[r2SCAN+rVV10] U2PbO4Br4 in C2/m: total magnetic moment per atom = 0.00 μ_B/atom
[PBE+U] calcite-type FeBO3 in R-3c: total magnetic moment per atom = 0.00 μ_B/atom
[r2SCAN+rVV10] bismuth sulfoiodide (BiSI) in I4_1md: total magnetic moment per atom = 0.00 μ_B/atom
[DFT-PBE] Ni3LaB2 in P6/mmm: total magnetic moment per atom = 0.00 μ_B/atom
[r2SCAN+rVV10] BeCN2 in R3m: total magnetic moment per atom = 0.00 μ_B/atom
[DFT-PBEsol] CrCoTe in F-43m: total magnetic moment per atom = 1.00 μ_B/atom
[DFT-PBEsol] Tc2N in P6_3/mmc: total magnetic moment per atom = 0.00 μ_B/atom
[DFT-r2SCAN] Be3Co4As in Im-3m: total magnetic moment per atom = 0.00 μ_B/atom
[DFT-PBE] Ga6Zn7U4 in Im-3m: total magnetic moment per atom = 0.00 μ_B/atom
[r2SCAN+rVV10] AlICl6 in P2_1: total magnetic moment per atom = 0.00 μ_B/atom
[DFT-r2SCAN] Pt2IrNi4Ta3 in Pmmn: total magnetic moment per atom = 0.00 μ_B/atom
[DFT-r2SCAN] Pd4Y2P3 in I-4m2: total magnetic moment per atom = 0.00 μ_B/atom
[DFT-r2SCAN] K2Ni2SnC4N4 in Fmm2: total magnetic moment per atom = 0.00 μ_B/atom
[DFT-r2SCAN] Hf7Ge3O20 in C2/c: total magnetic moment per atom = 0.00 μ_B/atom
[DFT-r2SCAN] Mn2FeGe in Cmcm: total magnetic moment per atom = 2.13 μ_B/atom
[DFT-r2SCAN] ScCrO4H2 in Fdd2: total magnetic moment per atom = 0.00 μ_B/atom
[r2SCAN+D4] AsF3 in R3m: total magnetic moment per atom = 0.00 μ_B/atom
[DFT-r2SCAN] PtKO2 in Cmcm: total magnetic moment per atom = 0.00 μ_B/atom
[r2SCAN+rVV10] AuCuRb2Cl6 in I4/mmm: total magnetic moment per atom = 0.00 μ_B/atom
[DFT-PBE] ZrOsSi in P-62m: total magnetic moment per atom = 0.00 μ_B/atom
[r2SCAN+rVV10] Ba2RaSb2 in Pnma: total magnetic moment per atom = 0.00 μ_B/atom
[DFT-r2SCAN] Rh3LuGe2 in P6/mmm: total magnetic moment per atom = 0.00 μ_B/atom
[HSE06+D3] TlSbSe2 in P2_1/m: total magnetic moment per atom = 0.00 μ_B/atom
[DFT-PBE] MoNbTi2 in F-43m: total magnetic moment per atom = 0.24 μ_B/atom
[DFT-PBE] CrVO4-type vanadium(III) phosphate: total magnetic moment per atom = 0.00 μ_B/atom
[DFT-PBE] ThAsTe in P2_1/c: total magnetic moment per atom = 0.00 μ_B/atom
[DFT-r2SCAN] FeSc2Si2 in Immm: total magnetic moment per atom = 0.00 μ_B/atom
[r2SCANh] AuCN in P6mm: total magnetic moment per atom = 0.00 μ_B/atom
[r2SCAN+rVV10] GaYCs2Br6 in R-3: total magnetic moment per atom = 0.00 μ_B/atom
[DFT-PBE] SnPt5 in Cmmm: total magnetic moment per atom = 0.00 μ_B/atom
[DFT-r2SCAN] Mn2LaBaO6 in R-3: total magnetic moment per atom = 0.40 μ_B/atom [experiment: Mn2LaBaO6 (A-site ordered perovskite, tetragonal, P4/mmm): saturation moment per atom = 0.6 μB (in 5 T field, magnetization)]
[DFT-r2SCAN] Fe8N7 in R3m: total magnetic moment per atom = 0.00 μ_B/atom